Task: estimate the r²SCAN+rVV10 result for orthorhombic C3H7NS (P212121, No. 19).
Answer: electrons per atom (filled shells, C 2p) 2.9, band centre from the valence band top (filled shells, C 2p) -5.76 eV, electrons per atom (filled shells, H 1s) 0.6, band centre from the valence band top (filled shells, H 1s) -5.85 eV, electrons per atom (filled shells, N 2p) 2.8 and band centre from the valence band top (filled shells, N 2p) -5.53 eV

Q: What does r²SCAN+U give for tetragonal Rb2TlMn2F7 (I4/mmm, No. 139)?
A: The electrons per atom (filled shells, Rb 4p) is 6.0, the band centre from the valence band top (filled shells, Rb 4p) is -9.67 eV, the electrons per atom (filled shells, Tl 6s) is 1.9, the band centre from the valence band top (filled shells, Tl 6s) is -3.35 eV, the electrons per atom (filled shells, Tl 6p) is 0.4 and the band centre from the valence band top (filled shells, Tl 6p) is -4.47 eV.

Task: estimate the r²SCAN+rVV10 result for trigonal BiInSnBr6 (P-31c, No. 163).
Answer: electrons per atom (filled shells, Bi 6s) 2.0, band centre from the valence band top (filled shells, Bi 6s) -10.86 eV, electrons per atom (filled shells, Bi 6p) 2.0, electrons per atom (filled shells, In 5s) 1.9, band centre from the valence band top (filled shells, In 5s) -2.86 eV and electrons per atom (filled shells, In 5p) 0.8

Task: estimate the r²SCAN result for hexagonal Sr5Ge7 (P-62m, No. 189).
Answer: electrons per atom (filled shells, Ge 4s) 1.5, band centre from the Fermi level (filled shells, Ge 4s) -8.47 eV, electrons per atom (filled shells, Ge 4p) 3.3 and band centre from the Fermi level (filled shells, Ge 4p) -2.53 eV

Q: What does r²SCAN+rVV10 give for rhombohedral Fr2RbEuCl6 (R-3m, No. 166)?
A: The electrons per atom (filled shells, Rb 4p) is 6.0, the band centre from the valence band top (filled shells, Rb 4p) is -8.37 eV, the electrons per atom (filled shells, Eu 5d) is 1.8, the electrons per atom (filled shells, Eu 4f) is 6.2, the band centre from the valence band top (filled shells, Eu 4f) is -0.93 eV and the electrons per atom (filled shells, Cl 3p) is 5.6.

Task: estimate the r²SCAN result for monoclinic Sr2PtAg3 (Cm, No. 8).
Answer: electrons per atom (filled shells, Pt 5d) 9.5, band centre from the Fermi level (filled shells, Pt 5d) -2.27 eV, electrons per atom (filled shells, Ag 4d) 9.9 and band centre from the Fermi level (filled shells, Ag 4d) -4.83 eV

Task: estimate the r²SCAN result for tetragonal Ag15InAl4 (P4/mmm, No. 123).
Answer: electrons per atom (filled shells, Ag 4d) 9.8, band centre from the Fermi level (filled shells, Ag 4d) -5.26 eV, electrons per atom (filled shells, In 5s) 1.4, band centre from the Fermi level (filled shells, In 5s) -6.07 eV, electrons per atom (filled shells, In 5p) 2.6 and band centre from the Fermi level (filled shells, In 5p) -3.41 eV

Q: What does r²SCAN+U give for Mg6CoVO8 (P4/mmm)?
A: The electrons per atom (filled shells, Co 3d) is 7.2, the band centre from the valence band top (filled shells, Co 3d) is -4.62 eV, the electrons per atom (filled shells, V 3d) is 3.6, the band centre from the valence band top (filled shells, V 3d) is -1.33 eV, the electrons per atom (filled shells, O 2p) is 5.4 and the band centre from the valence band top (filled shells, O 2p) is -5.29 eV.